According to DFT (LDA), PbMg₃S₄ (Pm3̄m, cubic) (remark: doubtful: it includes the strain energy of another functional's geometry) has an energy of formation of -1.20 eV per atom.
According to DFT-PBEsol, ordered RuGe₀.₅Si₀.₅ (Fm3̄m, cubic) has an energy of formation of -0.49 eV per atom.